{"compound": "PtTe", "space_group": "R-3m", "method": "LDA", "longitudinal speed of sound [km/s]": 3.14, "transverse speed of sound [km/s]": 1.60, "Debye temperature [K]": 186}